Calculated properties

crystal, symmetry, case, functional, remark, result
WSi2, I4/mmm, "free-standing 0.82 nm diameter [110] nanowire, 18 atoms per repeat, as W6Si12, 300 K, current along the wire", PBEsol on rescaled r²SCAN geometries, not checked against measurements; partly reconstructed from the ideal cut, Sharvin conductance at a Fermi-level offset of -0.2 eV 4.00 G₀; Sharvin conductance at a Fermi-level offset of -0.1 eV 4.09 G₀; Sharvin conductance at a Fermi-level offset of +0.1 eV 4.22 G₀; Sharvin conductance at a Fermi-level offset of +0.2 eV 4.71 G₀
titanium silicide (TiSi), Pnma, "free-standing [010] NW (diameter 0.56 nm), 6 atoms/cell, cell formula Ti₃Si₃, 300 K, I ∥ wire axis", DFT-r2SCAN, "not checked against measurements; magnetic here, unlike the bulk, perhaps spuriously", Sharvin conductance at a Fermi-level offset of -0.2 eV 1.23 G₀; Sharvin conductance at a Fermi-level offset of -0.1 eV 0.549 G₀; Sharvin conductance at a Fermi-level offset of +0.1 eV 1.07 G₀; Sharvin conductance at a Fermi-level offset of +0.2 eV 1.91 G₀
Cu, Fm3̄m, "free-standing [111] NW (diameter 1.27 nm), longitudinal transport at 300 K, 69 atoms per period", DFT-r2SCAN, not checked against measurements, Sharvin conductance at a Fermi-level offset of -0.2 eV 12.1 G₀; Sharvin conductance at a Fermi-level offset of -0.1 eV 13.4 G₀; Sharvin conductance at a Fermi-level offset of +0.1 eV 11.2 G₀; Sharvin conductance at a Fermi-level offset of +0.2 eV 10.4 G₀
Al, Fm-3m, "free-standing 0.46 nm diameter [110] nanowire, 3 atoms per repeat, 300 K, current along the wire", RPBE on rescaled r²SCAN geometries, not checked against measurements, ballistic conductance 5.00 G₀; ballistic conductance per unit cross-sectional area 2.21 ×10¹⁵ S/m²; bulk-normalized ballistic conductance per area 1.53; conductivity normalised by its bulk value at the same constant τ 0.950
titanium nitride (TiN), Fm3̄m, "free-standing [111] NW (diameter 0.63 nm), 24 atoms/cell, cell formula Ti₁₂N₁₂, 300 K, I ∥ wire axis", RPBE on rescaled r²SCAN geometries, not checked against measurements, ballistic conductance 2.64 G₀; ballistic conductance per unit cross-sectional area 0.647 ×10¹⁵ S/m²; bulk-normalized ballistic conductance per area 0.501; conductivity normalised by its bulk value at the same constant τ 0.218; G↑/(G↑ + G↓) in the ballistic limit (↑ = majority spin) 44 %
niobium arsenide (NbAs), I4₁md, "free-standing [110] NW (diameter 1.29 nm), 36 atoms/cell, cell formula Nb₁₈As₁₈, 300 K, I ∥ wire axis", PBEsol + non-self-consistent spin-orbit coupling on rescaled r²SCAN geometries, not checked against measurements; partly reconstructed from the ideal cut; the k-mesh may miscount a channel, ballistic conductance 4.90 G₀; ballistic conductance per unit cross-sectional area 0.297 ×10¹⁵ S/m²; bulk-normalized ballistic conductance per area 5.68; conductivity normalised by its bulk value at the same constant τ 3.20
Co, P6₃/mmc, "free-standing [101̄0] NW (diameter 0.56 nm), longitudinal transport at 300 K, 10 atoms per period", DFT-PBEsol, not checked against measurements; a lower magnetic state may have been missed, ballistic conductance 3.81 G₀; ballistic conductance per unit cross-sectional area 1.21 ×10¹⁵ S/m²; bulk-normalized ballistic conductance per area 1.12; conductivity normalised by its bulk value at the same constant τ 1.28; G↑/(G↑ + G↓) in the ballistic limit (↑ = majority spin) 54 %
Ag, Fm3̄m, "free-standing [111] NW (diameter 0.56 nm), longitudinal transport at 300 K, 10 atoms per period", DFT-r2SCAN, not checked against measurements; partly reconstructed from the ideal cut, Sharvin conductance at a Fermi-level offset of -0.2 eV 3.00 G₀; Sharvin conductance at a Fermi-level offset of -0.1 eV 3.00 G₀; Sharvin conductance at a Fermi-level offset of +0.1 eV 3.00 G₀; Sharvin conductance at a Fermi-level offset of +0.2 eV 2.95 G₀
molybdenum silicide (MoSi₂), I4/mmm, "free-standing [100] NW (diameter 0.56 nm), 6 atoms/cell, cell formula Mo₂Si₄, 300 K, I ∥ wire axis", DFT-r2SCAN, "not checked against measurements; partly reconstructed from the ideal cut; gapped, so only thermal carriers conduct and the value is very unsure", ballistic conductance 0.606 G₀; ballistic conductance per unit cross-sectional area 0.187 ×10¹⁵ S/m²; bulk-normalized ballistic conductance per area 1.73; conductivity normalised by its bulk value at the same constant τ 1.05
Os, P6₃/mmc, "free-standing [21̄1̄0] NW (diameter 0.81 nm), longitudinal transport at 300 K, 10 atoms per period", PBEsol + non-self-consistent spin-orbit coupling on rescaled r²SCAN geometries, "not checked against measurements; functionals differ widely on its moments; its moments gain little, and may vanish with more k-points", ballistic conductance 8.46 G₀; ballistic conductance per unit cross-sectional area 1.29 ×10¹⁵ S/m²; bulk-normalized ballistic conductance per area 1.14; conductivity normalised by its bulk value at the same constant τ 0.608
molybdenum nitride (Mo₂N), I4₁/amd, "free-standing [100] NW (diameter 0.57 nm), 9 atoms/cell, cell formula Mo₆N₃, 300 K, I ∥ wire axis", PBEsol on rescaled r²SCAN geometries, not checked against measurements; partly reconstructed from the ideal cut, Sharvin conductance at a Fermi-level offset of -0.2 eV 1.47 G₀; Sharvin conductance at a Fermi-level offset of -0.1 eV 1.04 G₀; Sharvin conductance at a Fermi-level offset of +0.1 eV 0.729 G₀; Sharvin conductance at a Fermi-level offset of +0.2 eV 1.44 G₀
Co-Al compound CoAl, Pm3̄m, "free-standing [111] NW (diameter 0.84 nm), 24 atoms/cell, cell formula Al₁₂Co₁₂, 300 K, I ∥ wire axis", RPBE on rescaled PBEsol geometries, not checked against measurements, Sharvin conductance at a Fermi-level offset of -0.2 eV 5.77 G₀; Sharvin conductance at a Fermi-level offset of -0.1 eV 6.39 G₀; Sharvin conductance at a Fermi-level offset of +0.1 eV 4.66 G₀; Sharvin conductance at a Fermi-level offset of +0.2 eV 5.71 G₀
Ru, P6₃/mmc, "free-standing [21̄1̄0] NW (diameter 0.44 nm), longitudinal transport at 300 K, 3 atoms per period", DFT-r2SCAN, "not checked against measurements; magnetic here, unlike the bulk, perhaps spuriously", ballistic conductance 3.35 G₀; ballistic conductance per unit cross-sectional area 1.73 ×10¹⁵ S/m²; bulk-normalized ballistic conductance per area 1.18; conductivity normalised by its bulk value at the same constant τ 1.08; G↑/(G↑ + G↓) in the ballistic limit (↑ = majority spin) 50 %
Al-Sc compound Al₃Sc, Pm3̄m, "free-standing [110] NW (diameter 0.47 nm), 6 atoms/cell, cell formula Al₄Sc₂, 300 K, I ∥ wire axis", RPBE on rescaled r²SCAN geometries, not checked against measurements, Sharvin conductance at a Fermi-level offset of -0.2 eV 1.96 G₀; Sharvin conductance at a Fermi-level offset of -0.1 eV 2.00 G₀; Sharvin conductance at a Fermi-level offset of +0.1 eV 2.91 G₀; Sharvin conductance at a Fermi-level offset of +0.2 eV 2.32 G₀
platinum silicide (PtSi), Pnma, "free-standing [010] NW (diameter 0.57 nm), 6 atoms/cell, cell formula Pt₃Si₃, 300 K, I ∥ wire axis", PBEsol on rescaled r²SCAN geometries, "not checked against measurements; run without spin, though it may be magnetic", ballistic conductance 3.11 G₀; ballistic conductance per unit cross-sectional area 0.970 ×10¹⁵ S/m²; bulk-normalized ballistic conductance per area 2.23; conductivity normalised by its bulk value at the same constant τ 1.78
Au, Fm3̄m, "free-standing [100] NW (diameter 1.32 nm), longitudinal transport at 300 K, 32 atoms per period", PBEsol on rescaled r²SCAN geometries, not checked against measurements, ballistic conductance 13.3 G₀; ballistic conductance per unit cross-sectional area 0.774 ×10¹⁵ S/m²; bulk-normalized ballistic conductance per area 0.876; conductivity normalised by its bulk value at the same constant τ 0.700
Ta, Im3̄m, "free-standing [111] NW (diameter 0.75 nm), longitudinal transport at 300 K, 7 atoms per period", RPBE on rescaled r²SCAN geometries, not checked against measurements; functionals differ widely on its moments, Sharvin conductance at a Fermi-level offset of -0.2 eV 4.12 G₀; Sharvin conductance at a Fermi-level offset of -0.1 eV 6.34 G₀; Sharvin conductance at a Fermi-level offset of +0.1 eV 9.01 G₀; Sharvin conductance at a Fermi-level offset of +0.2 eV 10.9 G₀
TaAs, I41md, "free-standing 1.28 nm diameter [110] nanowire, 36 atoms per repeat, as Ta18As18, 300 K, current along the wire", PBEsol + non-self-consistent spin-orbit coupling on rescaled r²SCAN geometries, not checked against measurements; partly reconstructed from the ideal cut; the k-mesh may miscount a channel, ballistic conductance 4.19 G₀; ballistic conductance per unit cross-sectional area 0.256 ×10¹⁵ S/m²; bulk-normalized ballistic conductance per area 7.15; conductivity normalised by its bulk value at the same constant τ 3.65
Mo, Im3̄m, "free-standing [100] NW (diameter 0.44 nm), longitudinal transport at 300 K, 3 atoms per period", PBEsol + non-self-consistent spin-orbit coupling on rescaled r²SCAN geometries, "not checked against measurements; partly reconstructed from the ideal cut; run without spin, though it may be magnetic", ballistic conductance 2.36 G₀; ballistic conductance per unit cross-sectional area 1.24 ×10¹⁵ S/m²; bulk-normalized ballistic conductance per area 0.961; conductivity normalised by its bulk value at the same constant τ 0.301
MoP, P-6m2, "free-standing 0.95 nm diameter [2-1-10] nanowire, 16 atoms per repeat, as Mo8P8, 300 K, current along the wire", RPBE on rescaled r²SCAN geometries, not checked against measurements, ballistic conductance 5.14 G₀; ballistic conductance per unit cross-sectional area 0.552 ×10¹⁵ S/m²; bulk-normalized ballistic conductance per area 0.913; conductivity normalised by its bulk value at the same constant τ 0.434; G↑/(G↑ + G↓) in the ballistic limit (↑ = majority spin) 51 %
Rh-Al compound RhAl, Pm3̄m, "free-standing [111] NW (diameter 0.44 nm), 6 atoms/cell, cell formula Al₃Rh₃, 300 K, I ∥ wire axis", DFT-r2SCAN, "not checked against measurements; magnetic here, unlike the bulk, perhaps spuriously; its moments gain little, and may vanish with more k-points", Sharvin conductance at a Fermi-level offset of -0.2 eV 1.56 G₀; Sharvin conductance at a Fermi-level offset of -0.1 eV 1.53 G₀; Sharvin conductance at a Fermi-level offset of +0.1 eV 1.28 G₀; Sharvin conductance at a Fermi-level offset of +0.2 eV 1.91 G₀
nickel silicide (NiSi₂), Fm3̄m, "free-standing [100] NW (diameter 1.66 nm), 90 atoms/cell, cell formula Ni₃₀Si₆₀, 300 K, I ∥ wire axis", PBEsol on rescaled r²SCAN geometries, not checked against measurements; the k-mesh may miscount a channel, ballistic conductance 10.4 G₀; ballistic conductance per unit cross-sectional area 0.370 ×10¹⁵ S/m²; bulk-normalized ballistic conductance per area 0.669; conductivity normalised by its bulk value at the same constant τ 0.300
WC, P-6m2, "free-standing 1.33 nm diameter [0001] nanowire, 38 atoms per repeat, as W19C19, 300 K, current along the wire", PBEsol + non-self-consistent spin-orbit coupling on rescaled r²SCAN geometries, not checked against measurements; partly reconstructed from the ideal cut; functionals differ widely on its moments; the k-mesh may miscount a channel, ballistic conductance 9.91 G₀; ballistic conductance per unit cross-sectional area 0.554 ×10¹⁵ S/m²; bulk-normalized ballistic conductance per area 2.32; conductivity normalised by its bulk value at the same constant τ 1.49
cobalt silicide (CoSi), P2₁3, "free-standing [100] NW (diameter 0.65 nm), 14 atoms/cell, cell formula Co₇Si₇, 300 K, I ∥ wire axis", PBEsol on rescaled r²SCAN geometries, not checked against measurements; partly reconstructed from the ideal cut, Sharvin conductance at a Fermi-level offset of -0.2 eV 2.41 G₀; Sharvin conductance at a Fermi-level offset of -0.1 eV 2.35 G₀; Sharvin conductance at a Fermi-level offset of +0.1 eV 2.33 G₀; Sharvin conductance at a Fermi-level offset of +0.2 eV 2.17 G₀